Calculated properties

When Ce2 Cs2 S5 [Cmce, no. 64] is calculated with r²SCAN+rVV10, the formation energy is -1.9 eV/atom.
When Br6 Os1 Rb2 [I4/mmm, no. 139] is calculated with r²SCAN+rVV10, the formation energy is -1.1 eV/atom.
We ran DFT (r2SCAN) on Ca4 La1 Pd2 [P2_1/m, no. 11] and found that its formation energy is -0.4 eV/atom.
When Ir1 O7 Sr3 Ti1 [I4mm, no. 107] is calculated with DFT (r2SCAN), the formation energy is -2.7 eV/atom.
We ran DFT (r2SCAN) on Ba1 N4 Nb2 [Cc, no. 9] and found that its formation energy is -1.2 eV/atom.
We ran DFT (r2SCAN) on Rb2RuO2F4 [C2/m] and found that its formation energy is -2.2 eV/atom.
We ran DFT (r2SCAN) on Mn1 Ni1 S4 [Imma, no. 74] and found that its formation energy is -0.5 eV/atom.
When Pd1 Ti3 Zn2 [Pmmm, no. 47] is calculated with DFT (r2SCAN), the formation energy is -0.3 eV/atom.
When Ca12As6N [R-3] is calculated with r²SCAN+rVV10, the formation energy is -1.2 eV/atom.
We ran DFT (r2SCAN) on In3 Nb1 Rh4 [I4/mmm, no. 139] and found that its formation energy is -0.5 eV/atom.
When N3 Sr2 U1 [Fddd, no. 70] is calculated with DFT (r2SCAN), the formation energy is -1.4 eV/atom.
We ran DFT (r2SCAN) on Co1 K1 Mn1 S3 [P2_1/m, no. 11] and found that its formation energy is -0.9 eV/atom.
We ran r²SCAN+rVV10 on Np1 Pu2 Rb3 Te6 [C2/m, no. 12] and found that its formation energy is -1.4 eV/atom.
We ran DFT (r2SCAN) on Gd2 Ge1 Mo1 O8 [I-4, no. 82] and found that its formation energy is -2.9 eV/atom.
When Ga1 Mn1 Pd1 Ru1 [F-43m, no. 216] is calculated with DFT (r2SCAN), the formation energy is -0.4 eV/atom.
When As2 Cs2 Ge1 Na1 [Ibam, no. 72] is calculated with r²SCAN+rVV10, the formation energy is -0.5 eV/atom.